Computed values

NiSn2O5 [P-1] was studied in r²SCAN+U+rVV10, where its net spin moment equals 0.00 μB per atom.

Within r²SCAN, Hf12Zr3CrC16 [Im-3m] is found to have a maximum local moment m_max of 2.28 μB, a saturation magnetization of 0.00 T, a magnitude of the spin polarization at the Fermi level of 0.00 % and an energy by which FM order is favored over the best competing order of -8 meV per magnetic atom.

Within r²SCAN+rVV10, TaC2O6 [P1] is found to have a net spin moment of 0.00 μB per atom.

Within r²SCAN, Li3Pm2TlSn [R3m] is found to have a K0 of 47 GPa.

SrSiB2O6 [P212121] was studied in r²SCAN, where its net spin moment equals 0.00 μB per atom.

Within r²SCAN, the (0001) surface of BaSr2MnPHF4 [R3m] is found to have a surface formation energy of 0.41 J/m².

IrTeF7 [C2/m] was studied in r²SCAN+rVV10, where its calculated VBM–CBM gap equals 1.59 eV.

Within r²SCAN, Pa2OsAl3 [P63/mmc] is found to have a calculated VBM–CBM gap of 0.00 eV.

Ni5O4(AsO4)2 [C2] was studied in r²SCAN+U (remark: not an altermagnet), where its transport spin polarization for the optimal current direction equals 0.00 %, its maximum altermagnetic splitting ΔE_max equals 0.00 eV and its average altermagnetic spin splitting equals 0.000 eV.

Sc2Si2N4Se [R-3] was studied in r²SCAN+rVV10, where its net spin moment equals 0.00 μB per atom.

ScAg2Sn [P3m1] was studied in r²SCAN, where its volume equals 20.2 A^3/atom.

MnC6O2N10H8 [Aea2] was studied in r²SCAN+rVV10, where its maximum local moment m_max equals 4.16 μB, its saturation magnetization equals 0.00 T and its energy by which FM order is favored over the best competing order equals -5 meV per magnetic atom.

ZrIrAs [Pnma] was studied in r²SCAN+rVV10, where its K0 equals 213 GPa.

Within r²SCAN, YCoHfN3 [Pmmn] is found to have a maximum local moment m_max of 2.06 μB, a saturation magnetization of 0.00 T, a magnitude of the spin polarization at the Fermi level of 0.00 % and an energy by which FM order is favored over the best competing order of -55.8 meV per magnetic atom.

Within PBEsol+DMFT at 600 K with a fixed double counting, NbMnB2 [Pnma] is found to have a magnetic-ion character at the poorer band edge in DMFT, set to 0 if gapless or if a wide band determines the gap of 0.00 %.

Sc2Sn2O5 [P21/c] was studied in r²SCAN+rVV10, where its calculated lowest direct bandgap equals 2.46 eV.